Computed values

HSE06 predicts that a silicon vacancy (V_Si) near the interface of SiO2 with (110)-oriented Si0.75Ge0.25 coherently strained to silicon (z = 0.8 Å into Si0.75Ge0.25, with z = 0 at interface 2, site surrounded by 1 O and 3 Si nearest neighbours) (remark: one site in one model; shallow levels aren't counted; includes a wider rearrangement of the stack) has a q (E_VBM ≤ EF ≤ E_CBM, Si0.75Ge0.25) of 0.00 e.